Simulation summary

Compound & Space group & System & Functional & Remark & Result \\
\hline
Cd$_{2}$SSe$_{4}$Zn$_{3}$ & R3m & under biaxial strain of -1.5% in the (11$\bar{2}$0) plane & r²SCAN & - & mean atomic volume 24.0 Å³/atom \\
Cs$_{2}$H$_{4}$Pd & P4$_{2}$/mnm & +1.2% strain applied along the [001] axis & r²SCAN & - & mean lateral strain ε$_{lat}$ -0.329 % \\
La$_{4}$MgN$_{2}$Ti$_{2}$Zn & I4/mmm & - & HSE & - & electronic density of states near the Fermi level (within about 0.2 eV) 0.527 states/eV per atom; electron spin polarization in an energy window around E$_{F}$ 23.52 %; highest spin magnetic moment among all atomic sites 0.729 Bohr magnetons \\
AgCa$_{2}$Mg$_{3}$ & R$\bar{3}$m & - & r²SCAN & doubtful & electronic density of states near the Fermi level (within about 0.2 eV) 0.618 states/eV per atom \\
Al$_{3}$Au$_{2}$HfPtTi$_{2}$ & Amm2 & - & GGA-PBEsol & - & calculated band gap E$_{g}$ 0.00 eV \\
AuCa$_{2}$Pt & P4/mmm & - & GGA-PBEsol & - & bulk modulus 66 GPa \\
AlCo$_{4}$GeIn$_{2}$ & Pmmm & under biaxial strain of +4.5% in the (001) plane & optB88-vdW & - & net magnetic moment μ 0.25 μ_B/atom \\
AlGaHg$_{2}$ & C2/m & keeping the Zn$_{2}$GaAl lattice & r²SCAN & - & mean nearest-neighbor separation 2.767 Å; avg. NN distance at the Hg site (12 neighbors) 2.798 Å \\